Simulation summary

[HISS] Fe₃PtN (space group R3̄m, no. 166): maximum local spin moment = 2.956 Bohr magnetons
[DFT-r2SCAN] spinel GeCu₂O₄ (space group I4₁/amd, no. 141), Se(Cu) defect, on 1 of 8 sublattice sites (remark: not the ground state): maximum local spin moment = 0.694 Bohr magnetons
[r2SCAN50] MgCd₂HgTe₄ (space group I4̄2m, no. 121), Ga(Hg) defect, on 1 of 4 sublattice sites: maximum local spin moment = 0.258 Bohr magnetons
[MGGAC] CrAl (space group Pnma, no. 62), (010) surface plane, 4.1 Å thick film (remark: doubtful): maximum local spin moment = 3.247 Bohr magnetons
[BEEF-vdW] Ta₂VO₆ (space group Cm, no. 8): maximum local spin moment = 2.345 Bohr magnetons
[TPSS] cadmium ferrite (space group I4₁/amd, no. 141) (remark: doubtful: the run may have ended in a false, metastable or unconverged electronic or spin state): maximum local spin moment = 1.129 Bohr magnetons
[PBEsol+SOC] CsFeF₄ (space group Pbcm, no. 57) (remark: not the ground state): maximum local spin moment = 4.173 Bohr magnetons, max. abs. orbital moment on a single atom = 0.015 Bohr magnetons
[vdW-DF2] Mg₄NiO₅ (space group C2/m, no. 12), (100) surface plane, 17.1 Å thick film: maximum local spin moment = 1.540 Bohr magnetons